Computed values

When the (100) facet of YNbAsO [P4/nmm] (5.9 Å film) is calculated with HISS, the N(E) within ~0.2 eV of E<sub>F</sub> is 0.412 states/eV per atom.
When the (110) facet of IrNiCu<sub>2</sub> [P4mm] (3.7 Å film) is calculated with PBEsol+SOC, the N(E) within ~0.2 eV of E<sub>F</sub> is 1.238 states/eV per atom, the largest local spin magnetic moment μ<sub>spin</sub> is 0.549 μ_B and the maximum absolute local orbital moment is 0.080 μ_B.
We ran DFT (LDA) on MgNi2Si2 [I4/mmm] (remark: doubtful: it includes the strain energy of another functional's geometry) and found that its heat of formation is -0.46 eV/atom.
We ran DFT (r2SCAN) on a neutral Zn-on-Sc antisite (next to 4 Al, 1 Pd and 3 Zn) in Sc4PdZnAl2 [R-3m] (32-atom cell, from the pure elements) and found that its E<sub>f</sub> is 0.93 eV.
We ran TASK on a (001)-oriented film of AgBS<sub>2</sub> (about 9 Å thick (on the ordered crystal's own axes), with Te for the outermost S) and found that its CBM depth below vacuum is 3.52 eV.
We ran PBEsol+U on Mg3Gd [Fm-3m] (remark: not the ground state) and found that its N(E) within ~0.2 eV of E<sub>F</sub> is 0.436 states/eV per atom, its Fermi-surface average of v<sub>F</sub> is 6.192 10⁵ m/s, its spin polarisation near the Fermi level is 19.57 % and its largest local spin magnetic moment μ<sub>spin</sub> is 7.000 μ_B.
When Te<sub>Br</sub> in a sheet of scandium bromide (1 in 24) is calculated with hybrid DFT (HSE06) (remark: doubtful: it includes the strain energy of another functional's geometry), the energy of substitution is 2.52 eV.
When Y<sub>8</sub>CoAu<sub>2</sub> [C2/m] is calculated with PET-OMat-S (machine-learned potential), the K<sub>0</sub> is 54 GPa.
When TiSn2Pt2Se10 [C2/m] is calculated with rVV10, the heat of formation is -0.46 eV/atom.
When Sr2RhAgN [P4/mmm] is calculated with hybrid DFT (HSE06), the elastic stiffness constant C<sub>33</sub> is 283.1 GPa, the elastic stiffness constant C<sub>44</sub> is 24.69 GPa, the VRH Poisson's ratio is 0.274, the speed of sound (longitudinal, polycrystalline) is 4.369 km s⁻¹, the transverse sound velocity v<sub>t</sub> of the polycrystalline aggregate is 2.439 km s⁻¹ and the Debye temperature from elastic constants is 286.9 K.
We ran DFT (r2SCAN) on Ga<sub>Pt</sub><sup>×</sup> in Rh<sub>6</sub>PtGa [C2/m] (32-atom cell, from the pure elements) and found that its E<sub>f</sub> is -1.37 eV.
When Al<sub>Fe</sub><sup>×</sup> in Bi<sub>2</sub>FeAlO<sub>6</sub> [R-3] (40-atom cell, from the pure elements) is calculated with DFT (PBEsol) (remark: not the ground state), the E<sub>f</sub> is -4.86 eV.
When Y<sub>6</sub>S<sub>3</sub>Te<sub>2</sub>Se<sub>4</sub> [P1] is calculated with GW (G₀W₀@r2SCAN), the calculated VBM–CBM gap is 2.86 eV.
When Ge substituting for Cu in 2H-YCuO2 [P63/mmc] (1 in 8) is calculated with vdW-DF, the net spin magnetization integrated over the cell is 0.998 μ_B and the largest local spin magnetic moment μ<sub>spin</sub> is 0.253 μ_B.
When a neutral In vacancy in InAlO2 [R-3m] (28-atom cell) is calculated with hybrid DFT (HSE06), the calculated HOMO-LUMO gap is 0.000 eV.
We ran MACE-MPA-0 (machine-learned potential) on a neutral O vacancy (site 3 of 3) in Hf3ZrO8 [C2/m] (36-atom cell, from the pure elements) and found that its E<sub>f</sub> is 5.68 eV.